Calculated properties

We ran HSE06@PBE on the (11-20) facet of CdHgZn2S4 [P3m1] (film thickness 6.0 Å) and found that its E_vac − E_VBM is 6.80 eV.

When the (001) facet of BiS2 [C2/m] (film thickness 13.2 Å) is calculated with DFT (PBEsol), the E_vac − E_VBM is 4.91 eV.